Compound  Symmetry  System  Functional  Remark  Result
Mg2Zn2S3Te  R3m  -  PBEsol  -  calculated lowest direct band-gap energy E_dir 0.210 eV
ZrOSe  P4/nmm  -  PET-OMAD-S (machine-learned potential)  -  incompressibility 155 GPa
Be₆OTe₅  P31m, No. 157  -  LDA  -  isotropic aggregate V_P 5.123 km s⁻¹; transverse wave speed c_T in a polycrystalline solid 3.010 km s⁻¹; θ_D from elastic constants 377.3 K
In₅N₃P₂  R3̄m, No. 166  -  PBEsol  -  lowest ω_opt(Γ) (< 0 if imaginary) 60.46 cm⁻¹
As₄Ga₅P  I4̄m2, No. 119  -  PBEsol  -  stiffness matrix element C13 51.23 GPa; stiffness matrix element C33 113.9 GPa; stiffness matrix element C44 56.91 GPa; Hill-averaged Poisson ratio 0.242; theoretical Vickers hardness (H_v, empirical model) 6.801 GPa; isotropic aggregate V_P 5.092 km s⁻¹
La3FeBi  R3m  -2% biaxial strain in the (0001) plane  HSE12s+SOC  -  N(E) within ~0.2 eV of E_F 0.683 states/eV per atom; strain energy E_s 8.177 meV atom⁻¹; mean in-plane stress (negative in compression) -2.377 GPa
In3SbSe2  I4/mmm  +1.6% uniaxial strain along [110]  MACE-MPA-0 (machine-learned potential)  without LO-TO splitting  highest phonon wavenumber at q = 0 (without LO–TO splitting) 129 cm⁻¹
CuGe₂P₃  Imm2, No. 44  -  vdW-DF2  -  N(E) within ~0.2 eV of E_F 0.111 states/eV per atom
KSe₂Y  R3̄m, No. 166  -  r2SCAN  without LO-TO splitting  highest phonon wavenumber at q = 0 (without LO–TO splitting) 213 cm⁻¹
N₅RuTa₃V  P3m1, No. 156  -  HSE06  -  cell volume per atom 10.2 Å³/atom
CuMo₂Ti₂  I4/mmm, No. 139  -  r2SCAN  -  E_f -0.13 eV atom⁻¹
MgO₂Zn  P4/nmm, No. 129  at p = 4 GPa  LDA  -  cell volume per atom 9.1 Å³/atom
Al₄PtRu₃  Pmmm, No. 47  -  BLYP  doubtful: it includes the strain energy of another functional's geometry  E_f -0.78 eV atom⁻¹
Al₃PtRhRu  Amm2, No. 38  under biaxial strain of +1.5% in the (001) plane  r2SCAN  without LO-TO splitting  highest phonon wavenumber at q = 0 (without LO–TO splitting) 351 cm⁻¹
YZrSnC  P-3m1  -  HSE06  without LO-TO splitting  highest phonon wavenumber at q = 0 (without LO–TO splitting) 520 cm⁻¹
Cd₂MgTe₄Zn  Pmm2, No. 25  -  HSE06  -  calculated band gap 2.05 eV